Simulation summary

We ran r2SCAN on a C vacancy near the interface of SiO2 on the polar faces of 4H-SiC (model 3) (1.2 Å into the 4H-SiC from interface 1, the Si face, (0001), of 4H-SiC against SiO2, at a site bonded to 4 Si) (remark: one site in one model; the defect moves or rebonds away from this site; the same calculation in HSE06 missed its lab check) and found that its +2/0 CTL referenced to the 4H-SiC VBM is 0.96 eV.